Calculations on bis(N,N'-diisopropylacetamidinato)cobalt adsorbed on amorphous SiO2 surface with an OH density of 4.1 nm⁻² (surface cell area 1.45 nm², p = 10 Pa) with transition-state theory on ωB97M-V//r2SCAN+rVV10 (remark: not checked against measurements; one patch of a glass that a learned potential made; the slab has a lower form) yield a common logarithm of the fraction of sites occupied by the intact molecule at equilibrium at 250 °C, disregarding reactions of -2.7.
With transition-state theory on HSE06-D3(BJ)//r2SCAN+rVV10, we obtain for MoCl5 adsorbed on a full inhibitor layer of pyridine (bound by pyridine → C5H4N* + H*; 2.0 per nm²), less one molecule per cell, on amorphous MoO3 with 4.1 OH per nm² (a model of molybdenum's native oxide) (1.46 nm² cell, gas at 10 Pa) (remark: not checked against measurements; its electronic state is in doubt; one patch of a glass that a learned potential made; with estimated vibrations) a common logarithm of the fraction of sites occupied by the intact molecule at equilibrium at 400 °C, disregarding reactions of -0.6.
With transition-state theory on rev-vdW-DF2//r2SCAN+rVV10, we obtain for (cyclopentadienyl)tris(dimethylamido)hafnium adsorbed on chlorinated monoclinic HfO2(-111) surface with 2.3 terminal and 6.9 bridging Cl atoms per nm² (surface cell area 1.31 nm², p = 10 Pa) (remark: not checked against measurements; includes the strain of a crowded layer) a common logarithm of the fraction of sites occupied by the intact molecule at equilibrium at 250 °C, disregarding reactions of -9.6.
With transition-state theory on optB88-vdW//r2SCAN+rVV10, we obtain for tricarbonyl(trimethylenemethane)ruthenium adsorbed on β-Mo2N-type W2N(001), tetragonal, bare (surface cell area 1.46 nm², p = 10 Pa) (remark: not checked against measurements; its electronic state is in doubt; the adsorbed molecule has a nearly broken bond; the slab has a lower form) a common logarithm of the fraction of sites occupied by the intact molecule at equilibrium at 250 °C, disregarding reactions of 0.0.